Calculated properties

When BaAu2Sb2 (P4/nmm) is calculated with r2SCAN+rVV10, the R at λ = 450 nm is 47 %, the R at λ = 550 nm is 49 %, the R at λ = 633 nm is 48 % and the R at λ = 650 nm is 48 %.